Computed values

We ran DFT (PBEsol) on Co2Ir7Ag2Cu [Pm] and found that its mean separation ⟨d⟩ between cobalt and its 12 closest neighbors is 2.623 angstrom and its mean separation ⟨d⟩ between iridium and its 12 closest neighbors is 2.686 angstrom.